amorphous In-Ga-Zn oxide (In:Ga:Zn = 4:1:1), In atom (bonded to 5 O and 1 H; to 6 O without the defect; 1.84 Å from the defect) at interstitial H (charge -1; as H on metal; nearest metals Zn at 1.8 Å, In at 1.8 Å, Zn at 3.2 Å, Ga at 3.4 Å and Ga at 3.7 Å) by r2SCAN meta-GGA (remark: such values missed their lab check, which had only other elements; a learned potential made the glass; usually not the lowest form at this charge; includes a lasting rearrangement of the glass) => C_Q (e²qQ/h) of ¹¹⁵In 193 MHz, quadrupolar asymmetry parameter ηQ 0.87
A-type lanthanum sesquioxide, Sc on the La site, charge -1, spin 1/2, about Cs symmetry, nucleus: La with 7 O at 2.36 to 2.87 Å, 3.8 Å from the atom with the most spin, mean of 2 alike by r²SCAN on HSE06 geometries (remark: hardly checked against measurements for such a metal; the cell is far too small for this state; the orbital term is left out, and may be large; the isotropic part lacks core polarization) => A_iso(¹³⁹La) -6.30 MHz, axial component T of the ¹³⁹La A-tensor (A∥ = a_iso + 2T) 3.42 MHz
bare Si(100) p(2x2) slab with tilted dimers, one impact of a neutral 35 eV Ar atom, incident along the normal, aimed at a point 0.1 Å from the middle of the widest gap between the top atoms, on a line that passes 2.00 Å from Si 1.4 Å below the top and 0.10 Å from Si 2.7 Å below the top, slab at 0 K, depth below the host's uppermost atom (above it counts as negative) by r²SCAN molecular dynamics (remark: one trajectory, not a mean) => kinetic energy (KE) of the substrate atoms at a simulation time of 1 fs 0.00 eV, kinetic energy (KE) of the substrate atoms at a simulation time of 6 fs 0.00 eV, kinetic energy (KE) of the substrate atoms at a simulation time of 11 fs 0.00 eV, kinetic energy (KE) of the substrate atoms at a simulation time of 16.1 fs 0.01 eV, kinetic energy (KE) of the substrate atoms at a simulation time of 21.3 fs 0.12 eV, kinetic energy (KE) of the substrate atoms at a simulation time of 26.9 fs 1.22 eV
5 Ti(C₆H₆)₂ (g) + 9 SiH₂Cl₂ (g) → Ti₅Si₃ (s) + 10 C₆H₆ (g) + 6 SiHCl₃ (g) + 6 H₂ (g) by rev-vdW-DF2 (remark: this method missed its lab check, putting depositions too far uphill) => ΔE_rxn (electronic) -6.43 eV, Gibbs free energy of reaction at 200 °C and 1 bar partial pressure of each gas -10.88 eV, Gibbs free energy of reaction at 300 °C and 1 bar partial pressure of each gas -11.78 eV, Gibbs free energy of reaction at 400 °C and 1 bar partial pressure of each gas -12.67 eV